Compound  System  Method  Remark  Result
isolated neutral Ta–Hg diatomic system  energy: CM frame, scattering: classical, potential: repulsive part, state: lowest found  scalar-relativistic CCSD(T)  not checked against measurements; less sure, as one determinant describes the pair poorly  MTCS at 100 eV 5.68 Å²; MTCS at 300 eV 3.73 Å²
isolated neutral La–Pb diatomic system  energy: CM frame, scattering: classical, potential: repulsive part, state: lowest found  scalar-relativistic r2SCAN  not checked against measurements  MTCS at 100 eV 6.46 Å²; MTCS at 300 eV 4.11 Å²; MTCS at 1000 eV 2.37 Å²; MTCS at 3000 eV 1.32 Å²